Calculated properties

According to LDA, orthorhombic Ca2Ge (remark: doubtful: it includes the strain energy of another functional's geometry) has a formation energy of -0.74 eV per atom.